Computed values

Formula & Symmetry & Method & Shear modulus [GPa] & Young's modulus [GPa] & observed \\
\hline
PtCuO3 & C2/m & r2SCAN+U & 67 & 180 & - \\
Au3Pd2 & C2/m & r2SCAN & 42 & 115 & - \\
NaNbSiO5 & P21/c & r2SCAN & 54 & 136 & - \\
MoNaO3 & P-1 & r2SCAN & 35 & 91 & - \\
MnReGd2B4 & P21/m & r2SCAN & 112 & 269 & - \\
pyrochlore Y2Ge2O7 & Fd-3m & r2SCAN & 124 & 312 & - \\
Nb8Bi2O7 & I4/mmm & r2SCAN & 46 & 116 & - \\
TcAl2 & P6222 & r2SCAN & 76 & 200 & - \\
AuSrSb & P63/mmc & r2SCAN & 31 & 77 & - \\
NbTi4N4 & Cm & r2SCAN & 143 & 360 & - \\
VFeCoO4 & P41 & r2SCAN+U & 69 & 184 & - \\
Ag2CdSiTe4 & I-4 & r2SCAN & 14 & 39 & - \\
Mn2ZnO3 & Imm2 & r2SCAN+U & 30 & 83 & - \\
Sb8Se3 & R-3m & r2SCAN+D4 & 22 & 55 & - \\
NiCoFe2 & Fm-3m & r2SCAN & 48 & 134 & - \\
MgSn3Sb3As & P4mm & r2SCAN & 19 & 49 & - \\
VO & Pmmn & r2SCAN & 99 & 252 & - \\
Zr & R-3m & r2SCAN+D4 & 28 & 77 & Zr (P63/mmc): shear modulus 32.8 GPa, Young's modulus 99 GPa (polycrystal, 325 K, quasistatic, commercial heat-exchanger material) \\
Ga20Au11K & P4/mmm & r2SCAN+rVV10 & 18 & 51 & - \\
In4GeTe5 & I4/m & r2SCAN+rVV10 & 19 & 50 & - \\
HfScSiAs & R3m & r2SCAN & 58 & 147 & - \\
SrHoNiH5 & P21/m & r2SCAN & 38 & 96 & - \\
BeTiB & Imma & r2SCAN & 166 & 381 & - \\
Os2Th & P63/mmc & r2SCAN & 32 & 90 & - \\
W2VB3 & Cmcm & r2SCAN+D4 & 228 & 561 & - \\
V2MgCuO7 & P2/c & r2SCAN+U & 37 & 97 & - \\
Pd5BH4 & I4 & r2SCAN & 29 & 83 & - \\
TlKSe & Pmn21 & r2SCAN+rVV10 & 5 & 13 & - \\
NaGeB3 & Pa-3 & r2SCAN & 86 & 202 & - \\
SnRe2O6 & P-31m & r2SCAN & 129 & 330 & - \\
Ir5Se8 & C2/m & r2SCAN+rVV10 & 49 & 124 & - \\
V2SiTe4 & P-1 & r2SCAN+rVV10 & 25 & 60 & - \\